cubic ReO3, N_O, 8.33% N substitution by SOGGA -> density of states within about 0.4 eV of the Fermi level 0.195 states/eV per atom
ordered Zr0.75Ti0.25N (space group I4/mmm, #139), neutral V_N (next to 1 Ti and 5 Zr), calculated in a cell of 32 atoms by GGA-PBEsol -> density of states within about 0.4 eV of the Fermi level 0.387 states/eV per atom